Calculations on RbAlO2 [Fd-3m] (+1.6% biaxial strain in the (111) plane) with PET-OMAD-S (machine-learned potential) yield an E_strain of 5.330 meV/atom and an avg. in-plane stress (+ = tension) of 3.201 GPa.
With PET-OMAD-S (machine-learned potential), we obtain for W2NbGe3Si3 [I4mm] (+2% equibiaxial strain in (100)) an E_strain of 12.93 meV/atom and an avg. in-plane stress (+ = tension) of 6.912 GPa.